Formula  Space group  Theory  Result
RuBiAs  P2₁/c  r²SCAN  resistivity times mean free path along worst axis 40.5 ×10⁻¹⁶ Ω m²
Y₂Pt₆Sn  C2/m  r²SCAN  elastic constant (C46) -0.6 GPa
CsRbCdPb  P21/m  r²SCAN  elastic constant (C11) 19.2 GPa; elastic constant (C12) 5.8 GPa; elastic constant (C13) 10.1 GPa; elastic constant (C22) 17.4 GPa; elastic constant (C23) 10.3 GPa; elastic constant (C33) 17.2 GPa
LaCeO₂Cl₂  P4mm  r2SCAN+U  formation energy -3.53 eV/atom